First-principles data

compound  system  theory  remark  result
α-cristobalite SiO2(101) with 4.9 single silanols per nm²  reaction O-H* + SbCl3 → O-SbCl2* + HCl (first ligand exchange), 1.63 nm² cell  HSE06-D3(BJ)//r2SCAN+rVV10  not checked against measurements  adsorption energy before reaction (negative if bound) -0.80 eV; reaction energy (from the separated reactants to the separated products) 0.10 eV; reaction energy (from the separated reactants to the separated products, at the best site found) -0.12 eV; reaction energy (from the separated reactants to the adsorbed products, before desorption) -0.23 eV; desorption energy of the gaseous product 0.34 eV
hydroxylated In<sub>2</sub>O<sub>3</sub> (bixbyite) (111), 3.4 bridging OH/nm^2  reaction O-InCl2* + H2O → O-InCl(OH)* + HCl (co-reactant's ligand exchange; following O-H* + InCl3 → O-InCl2* + HCl; the grafted In is bonded to one O and one OH of the surface), 1.78 nm² cell  r2SCAN+rVV10  not checked against measurements  adsorption energy before reaction (negative if bound) -1.17 eV; reaction energy (from the separated reactants to the separated products) 0.88 eV; reaction energy (from the separated reactants to the adsorbed products, before desorption) 0.57 eV; desorption energy of the gaseous product 0.31 eV
F-terminated m-ZrO<sub>2</sub>(-111) (18.0 F nm⁻²)  ligand transfer F* + TiCl4 → Cl* + TiFCl3, which hands Cl to a top Zr atom (originally bonded to 5 F and 3 O; already with 2 Cl in place of as many F), 1.33 nm² cell  rev-vdW-DF2//r2SCAN+rVV10  not checked against measurements; other bonds change too; the starting surface has a lower form; the surface is metastable, as it has a lower form  adsorption energy before reaction (negative if bound) -0.77 eV
α-AlF<sub>3</sub>(11-20) slab  ligand transfer F* + Hacac → acac* + HF, which hands acac to a top Al atom (originally bonded to 5 F), 1.39 nm² cell  r2SCAN+rVV10  not checked against measurements  adsorption energy before reaction (negative if bound) -2.48 eV; reaction energy (from the separated reactants to the adsorbed products, before desorption) -2.53 eV; reaction energy (from the separated reactants to the separated products, in the surface's lowest form found) -1.51 eV
NH<sub>2</sub>/NH-terminated a-Si<sub>3</sub>N<sub>4</sub> (4.3 NH<sub>2</sub> nm⁻², 4.3 NH nm⁻²)  etch step (*N)2SiF2 + HF(g) → (*N)SiF3 + *NH (HF breaking the Si-N back bond, with a neighbouring group of the surface as the proton's relay; once the site has reacted with 1 HF), at the Si that starts bonded to F at 1.59, F at 1.61, N at 1.73 and N at 1.75 Å, whose 1.73 Å bond breaks, 1.16 nm² cell  HSE06-D3(BJ)//r2SCAN+rVV10  not checked against measurements; a proton is already shared or passed in the adsorbed state; one patch of a glass that a learned potential made; one site of one small amorphous model; the surface is metastable, as it has a lower form  adsorption energy before reaction (negative if bound) -0.66 eV
bare Al(111)  reaction N2H4 → NH2* + NH2* (dissociative adsorption), 1.10 nm² cell  rev-vdW-DF2//r2SCAN+rVV10  not checked against measurements  adsorption energy before reaction (negative if bound) -0.85 eV; reaction energy (from the separated reactants to the product) -2.35 eV; reaction energy (from the separated reactants to the product, at the best site found) -3.21 eV
bare wz-ZnO(10-10)  ligand transfer O* + GeF4 → O-GeF3* + F*, which hands F to a top Zn atom (originally bonded to 3 O), 1.34 nm² cell  rev-vdW-DF2//r2SCAN+rVV10  not checked against measurements  adsorption energy before reaction (negative if bound) -2.13 eV; reaction energy (from the separated reactants to the product) -1.85 eV
bare m-WO<sub>3</sub>(001) surface  ligand transfer O* + CCl4 → O-CCl3* + Cl*, which hands Cl to a top W atom (originally bonded to 5 O), 1.08 nm² cell  HSE06-D3(BJ)//r2SCAN+rVV10  not checked against measurements  adsorption energy before reaction (negative if bound) -0.60 eV; reaction energy (from the separated reactants to the product) -0.58 eV; reaction energy (from the separated reactants to the product, at the best site found) -0.71 eV